Calculated properties

Crystal	Symmetry	Case	Method	Result
β-MoB2	R-3m	(10-14) surface, ending in MoB2 over MoB2	r²SCAN	outer atoms move out from slab middle (Mo) -0.16 Å
hexagonal ZrO	P-62m, #189	V_O migration, path: the easiest	r2SCAN on a learned potential's paths	migration barrier 3.26 eV
OI-HfO2	-	V_O migration, ion charge: -2, path: the easiest	HSE06 on a learned potential's paths	migration barrier 0.54 eV
NiTa3S6(10-11) surface	P6322, #182	S-terminated, with Ta, S, S, Ta, S, S, Ta, S and Ni beneath	r²SCAN	work function 4.67 eV